PbZr₀.₅Ti₀.₅O₃(001) thin-film capacitor (polar tetragonal P4mm phase) with Ni-terminated NiAl(001) electrodes at zero bias (short circuit), 16 cation planes thick, ending in (Zr,Ti)O2 below and PbO above, ordered alloy, CsCl-type NiAl strained to fit the film, abrupt single-domain model, polarized toward the top interface | spin-polarized r2SCAN+rVV10 on geometries relaxed without spin (remark: the same calculation in HSE06 missed its lab check) | Φ_n (P pointing away from the interface): 1.40 eV | electron SBH at the interface on the head side of the polarization vector: 0.72 eV | hole barrier height for polarization directed away from the interface: 1.42 eV | p-type Schottky barrier with polarisation pointing towards the interface: 2.09 eV
B3-type AlN with cation-site occupancies of 2.08% Li and 4.17% Hf, fully relaxed, single Al₄₅Hf₂LiN₄₈ SQS | HSE06 on r2SCAN+rVV10 geometries (remark: not checked against measurements) | relative energy (wurtzite phase = 0): 67.0 meV per formula unit
Si dangling bond (backed by three Si) with B in place of the Si near the interface of SiO2 on Si0.75Ge0.25(001) strained to Si, in the Si₀.₇₅Ge₀.₂₅, 0.8 Å away from interface 2 | HSE06 hybrid DFT (remark: one site in one model) | net magnetic moment (spin only) in charge state -1: 1 μB | d(B–Si), shortest bond of the B atom, q = -1: 2.031 Å | IAO charge on the boron atom (q = -1): -0.69 e | Hirshfeld spin population of the most spin-polarized atom, B, charge state -1: 0.40 μB
otherwise H-terminated 4H-SiC(0001̄), reaction Al(CH3)3(g) → Al(CH3)2* + CH3* (dissociative adsorption) at two neighbouring top atoms (bare C and bare C), slab model with a 0.98 nm² lateral cell | RPBE//r2SCAN+rVV10 (remark: not checked against measurements; its electronic state is in doubt) | energy of adsorption before reaction, with negative values for bound states: -0.03 eV
gas-phase ligand exchange Ru(CH3)Cp(CO)2 + AlCl3 → Ru(CH3)Cl(CO)2 + AlCpCl2 | ωB97M-V//ωB97X-D3(BJ) | Eckart tunneling correction factor for the highest transition state at 100 °C: 1 | Eckart tunneling correction factor for the highest transition state at 200 °C: 1 | Eckart tunneling correction factor for the highest transition state at 300 °C: 1 | Eckart tunneling correction factor for the highest transition state at 400 °C: 1
gas-phase ion-pair formation e⁻ + IrH(chd) → Ir(chd)⁺ + H⁻ + e⁻, chd: 1,3-cyclohexadiene | CCSD(T)//ωB97X-D3(BJ) (remark: not checked against measurements; some of this molecule's thresholds have a large triples correction) | E_th (thermochemical, 0 K): 9.12 eV
two GaSe-type AlSe layers stacked antiparallel in the AbbA CbbC sequence, stacking notation starts at the bottom, capitals mark anions | DFT-LDA (remark: not checked against measurements) | energy difference from the AbbA BaaB stacking: 3.75 meV per unit cell | distance from the top atomic plane of the lower layer to the bottom atomic plane of the upper layer: 3.169 Å | interlayer shear phonon frequency with the layers treated as rigid: 14.6 cm-1 | rigid-layer breathing mode frequency: 27.5 cm-1
V_Al near the interface of coherently strained Al₀.₅Ga₀.₅N on GaN(0001), GaN (0001̄) N-face against Al₀.₅Ga₀.₅N, interface 2, 1.0 Å into Al₀.₅Ga₀.₅N, site bonded to 4 N | HSE06 hybrid DFT (remark: one site in one model; a metastable level; a broken-symmetry spin state; this method missed its lab check) | Franck–Condon (vertical) charge transition level, +1 → 0, above the GaN valence band edge: 1.00 eV | Franck-Condon relaxation energy in charge state 0 after the vertical transition from +1: 0.37 eV | Franck–Condon (vertical) charge transition level, 0 → +1, above the GaN valence band edge: 0.27 eV | Franck-Condon relaxation energy in charge state +1 after the vertical transition from 0: 0.36 eV | offset ΔQ of the potential energy minima in the configuration coordinate diagram, +1/0: 1.5 amu^½ Å
atomic Si adsorbed on Ni/Si-terminated NiSi(111) precovered with 2.6 Si per nm², slab area 1.16 × 10⁻¹⁴ cm² per cell | RPBE//rev-vdW-DF2 (remark: the same calculation in rev-vdW-DF2 missed its lab check on clean surfaces) | E_f (vs. SiH₄(g), H₂(g)): 0.34 eV | adsorption energy difference from the bare surface (positive if weaker): 0.82 eV
monoclinic ZrO2 (P21/c), Te on O's site, charge +2, on the O site with 3 Zr at 2.05 to 2.16 Å, atom: O with 3 Zr at 2.14 to 2.30 Å and 1 Te at 2.20 Å, 2.2 Å from the defect | r2SCAN ΔSCF (remark: such values missed their lab check) | O 1s XPS chemical shift vs. the equivalent site in the defect-free crystal: 0.72 eV | ΔE_B(O 1s) relative to the perfect-crystal O site average: 0.49 eV | initial-state component of the oxygen 1s XPS chemical shift, referenced to the same crystallographic site in the defect-free host: 1.16 eV | final-state contribution to the O 1s core-level shift relative to the same site in the perfect crystal: -0.44 eV
gaseous SiFBr, name: bromofluorosilylene | binary-encounter-Bethe (BEB) theory on G0W0 levels//ωB97X-D3(BJ) (remark: not checked against measurements) | total ionisation cross section σ_ion for 12 eV electrons: 0.411 Å² | total ionisation cross section σ_ion for 15 eV electrons: 1.61 Å² | total ionisation cross section σ_ion for 20 eV electrons: 3.56 Å² | total ionisation cross section σ_ion for 30 eV electrons: 6.15 Å² | total ionisation cross section σ_ion for 50 eV electrons: 8.04 Å² | total ionisation cross section σ_ion for 70 eV electrons: 8.33 Å²
the reactant complex of the gas-phase ligand exchange PtCl2(CO)2 + In(CH3)3 → Pt(CH3)Cl(CO)2 + In(CH3)2Cl, singlet | ωB97X-D3(BJ) | scissile Pt–Cl bond distance: 2.30 Å | Pt–Cl Mayer BO (bond cleaved in the reaction): 0.69 | scissile In–C bond distance: 2.17 Å | In–C Mayer BO (bond cleaved in the reaction): 0.99 | r(Pt–C) for the bond made in the reaction: 3.30 Å | Mayer bond order of the new Pt–C bond made by the reaction: 0.07
alpha-quartz SiO2 (P3221), Ga on Si's site next to Zr on Si's site, charge 0, spin 1/2, about C1 symmetry, nucleus: Ga with 4 O at 1.75 to 1.93 Å, part of the defect, 1.93 Å from the atom with the most spin | r2SCAN on HSE06 geometries (remark: HSE06, which gave the structure, may spread the hole too far; the isotropic part lacks core polarization; in a test radical the isotropic part was over 25% off the all-electron value) | isotropic hf interaction constant a of ⁶⁹Ga: -76.5 MHz | Ga-69 dipolar hyperfine constant A_dip (A∥ = A_iso + 2A_dip): -1.12 MHz
a-Ga-Zn-O (cation ratio Ga:Zn = 1:1), Ga atom (bonded to 4 O; 3.45 Å from the defect) at interstitial H (charge +1; as a hydroxyl; nearest metals Zn at 2.4 Å, Zn at 2.4 Å, Zn at 2.6 Å, Ga at 2.7 Å and Zn at 2.7 Å) | r2SCAN meta-GGA (remark: such values missed their lab check; a learned potential made the glass; includes a lasting rearrangement of the glass) | ⁷¹Ga quadrupolar coupling constant C_Q: -20.5 MHz | EFG asymmetry parameter η: 0.82
rearranged form of amorphous Al2O3 with F, then modified (O replaced by 2 F: 0.9 per nm²), recoil ejection of AlF2 from the surface, 1.11 nm² cell, 0 K, initial velocity along the outward normal given to the whole AlF₂ unit, which is anchored by 2 Al-O bonds and whose Al sits 1.32 Å below the top atom | r2SCAN+rVV10 on r2SCAN geometries (remark: not checked against measurements; a learned potential made the glass) | energy cost of removing a neutral AlF₂ group with both fragment and surface held rigid: 7.94 eV
a-Ga-Zn-O (cation ratio Ga:Zn = 2:1), Ga atom (bonded to 4 O and 1 H; to 4 O without the defect; 2.17 Å from the defect) at an O vacancy with one H 3.4 Å away (charge +1; as H on metal; the missing O was bonded to 2 Ga and 1 Zn; the metals nearest to the vacant site are Ga at 1.7 Å, Ga at 2.0 Å, Zn at 2.1 Å, Ga at 3.3 Å and Zn at 3.4 Å) | r2SCAN meta-GGA (remark: such values missed their lab check; a learned potential made the glass) | ⁷¹Ga quadrupolar coupling constant C_Q: 22.4 MHz | EFG asymmetry parameter η: 0.65
clean Co(0001), surface Co atom (bonded to 9 Co, and to N of the adsorbate; 0.3 Å above the adsorbate-free surface's top heavy atom) beside intact adsorbed NMe3, θ = 1.19 nm⁻² | RPBE ΔSCF on r2SCAN+rVV10 geometries (remark: its lab check passed, but had no case like this; its calibration, in a metal, may not carry over; about the mean of a spin-split line) | Co 2p3/2 binding energy (referenced to the Fermi level, calibrated to one measured line): 778.14 eV
CH₄ adsorbed on the CH₃-precovered Si-terminated NiSi₂(111) surface (5.2 CH₃/nm²), slab area 1.15 × 10⁻¹⁴ cm² per cell | rev-vdW-DF2 | length of the C–H bond in the adsorbed state: 1.10 Å
Ca-substituted polar orthorhombic Hf₀.₇₅Zr₀.₂₅O₂ with Ca on 3.12% of cation sites and 1.56% of the O sites vacant to compensate it, fully relaxed, single Hf₂₃Zr₈CaO₆₃ SQS | HSE06 hybrid DFT | ⟨ε^S⟩, static relative permittivity: 21.7 | long-axis (a) static dielectric constant, strain-clamped: 19.1 | constant-strain static dielectric constant, b-axis component: 22.9 | static dielectric constant parallel to the polarization axis c at constant strain: 23.1
a-Zr₂Al₂O₇, reaction Zr-O + NH3 → Zr-NH2 + H-O of one molecule with one Zr-O bond, one representative scissile bond (2.17 Å), attacked Zr centre bound to 7 O, leaving-group O bound to 1 Al and 2 Zr at 97° and 107° to the scissile bond | PBE0-D3(BJ) on r2SCAN+rVV10 geometries (remark: barely checked against measurements; a learned potential made the glass; other bonds change too; probably about 0.2 eV too low, to judge by coupled cluster on molecules; the search is unsure in glasses with a metal; includes the molecule's move from another atom, where it may react more easily; the attacked bond doesn't fully break) | reaction barrier measured from the molecule's most stable state beside the bond: 2.06 eV
low-density a-InGaZnO₄ model with ρ = 5.53 g·cm⁻³, In atom (neighbours O at 2.07, 2.12, 2.18 and 2.34 Å; nearest metal Ga at 3.28 Å; 2.12 Å from the defect) with the most spin in its sphere at an O vacancy with one H 2.6 Å away (charge 0; as H on metal; the missing O was bonded to 4 In; the metals nearest to the vacant site are In at 2.1 Å, In at 2.2 Å, In at 2.6 Å, In at 2.7 Å and Ga at 3.6 Å) | LAK on r2SCAN geometries (remark: not checked against measurements; a learned potential made the glass; the isotropic part lacks core polarization; this form is never the stable one in HSE06) | ¹¹⁵In isotropic hyperfine coupling constant: 2664 MHz | ¹¹⁵In hyperfine coupling tensor principal component (smallest in magnitude): 2570 MHz | principal value of A(¹¹⁵In) with the second-largest magnitude: 2574 MHz | ¹¹⁵In A-tensor principal value (largest by absolute value): 2847 MHz
reaction RhO(EtCp)* → Rh(EtCp)* + O* on Rh(100) | harmonic transition-state theory on RPBE//rev-vdW-DF2 (remark: a bond is so stretched that an adsorbate may be little more than its pieces) | log10(k_f/s⁻¹) at 200 °C: 7.8 | log10(k_f/s⁻¹) at 300 °C: 8.6 | log10(k_f/s⁻¹) at 400 °C: 9.2
acid hydrolysis of the Si–Si bond in the silicon cluster model SiH(SiH₃)F-SiH₃ by H₃O⁺ in aqueous solution, 3 additional explicit water molecules, 1 M etchant, associative mechanism | ωB97M-V/C-PCM//B3LYP-D4 (remark: this method missed its lab check; probably too high, as the hydronium must stay beside the bond) | G_rel of the reactant complex (RC) at 25 °C, with the infinitely separated reactants set to zero: 46.4 kJ/mol | Gibbs free energy of the intermediate (adduct) relative to the separated reactants at 25 °C: 69.3 kJ/mol | TS2 free energy relative to the sum of the isolated reactants (Si-Si breaking, transfer of 2 H, T = 25 °C): 184.1 kJ/mol | relative Gibbs energy of the post-reaction complex (25 °C, separated reactants as zero): -49.8 kJ/mol
InAlP2 (P-4m2) with Mg on 3.12% of the Al sites (3.4×10²⁰ cm⁻³), ordered alloy, periodic array of neutral dopants, at the undoped r2SCAN lattice, no spin-orbit coupling | LAK on r2SCAN geometries (remark: not checked against measurements) | number of valence-band holes per acceptor: 1
amorphous Ga₂O₃, 72 Ga atoms, quenched sample no. 7, free of defects | r2SCAN meta-GGA (remark: such values missed their lab check; a learned potential made the glass) | average absolute nuclear quadrupole coupling constant C_Q of ⁷¹Ga across all sites: 16.6 MHz | mean absolute ⁷¹Ga quadrupolar coupling constant C_Q over the 37 sites coordinated by 4 O atoms: 16.6 MHz | mean absolute ⁷¹Ga quadrupolar coupling constant C_Q over the 29 sites coordinated by 5 O atoms: 16.8 MHz | mean absolute ⁷¹Ga quadrupolar coupling constant C_Q over the 6 sites coordinated by 6 O atoms: 15.6 MHz
molybdenum disilicide (I4/mmm, tetragonal), bismuth-for-molybdenum substitution (Bi(Mo)), Δμ_i ≤ 0 and vacancy E_f ≥ 0 as the only bounds on the rich limits, no limits from other compounds | r2SCAN meta-GGA (remark: not checked against measurements; may not be converged with the cell's size) | heat of solution of bulk bismuth at the Mo-rich limit: 8.61 eV | heat of solution of bulk bismuth at the Si-rich limit: 7.20 eV
near-interfacial V_O in an amorphous ZrO₂/Al₂O₃ bilayer, both layers amorphous, depth in a-Al₂O₃ = 1.9 Å, relative to interface 1 | r2SCAN meta-GGA (remark: one site in one model; a metastable level in HSE06; includes a wider rearrangement of the stack; the same calculation in HSE06 missed its lab check) | (+1/0) charge transition level above the VBM of amorphous ZrO₂: 2.46 eV
gaseous Zr(SH), name: (sulfanyl)zirconium | B2GP-PLYP-D3(BJ)//ωB97X-D3(BJ) (remark: not checked against measurements; a ground state's spin is unsure; the neutral has a lower form; this method's vertical and adiabatic electronic energies are in an impossible order, so at least one is poor) | adiabatic electron affinity (anion optimises to a rearranged structure): 2.76 eV
rutile TiO2 with 1 Er for Ti and 1 F for O in 8 formula units, lowest arrangement found, stress-free, space group Cm, the ideal rutile cell's axes a ≤ b, single domain at 0 K and fixed strain | DFT (PBEsol) (remark: the same calculation in r2SCAN+rVV10 missed its lab check; functionals disagree on how polar it is; undoped rutile TiO2 comes out much too soft) | orientationally averaged static dielectric constant: 68.0 | static dielectric constant along c: 65.7
additional F atom in a-W₃₆Si₁₄N₅₀, ensemble average over cells | r2SCAN meta-GGA (remark: not checked against measurements; the glass itself settled at a site, which makes this unsure; a most stable site has a host atom moved to another place, and a lower one may have been missed; a cell of the glass isn't fully settled; a learned potential made the glass) | ΔE_ZPE for the solution energy at the most stable site from F₂(g): 0.03 eV
baddeleyite-type hafnia, carbon–lanthanum defect pair (C(O)–La(Hf)), O site with 4 Hf ligands, mean bond length 2.20 Å, net spin moment 1 μB when the charge is -2 and 0 μB when it is -3, metastable geometry at charge -3 | HISS (remark: the pair isn't bound at some charges) | generalized coordinate change ΔQ, charge states -2/-3: 2.83 amu^½ Å | peak atomic displacement for the -2/-3 charge-state pair: 0.11 Å
Ca-doped wurtzite ZnS with Ca on 41.7% of cation sites, fully relaxed, single Zn₂₈Ca₂₀S₄₈ SQS | r2SCAN+rVV10 (remark: not checked against measurements) | unit-cell dimension a: 4.163 Å | lattice parameter c: 6.121 Å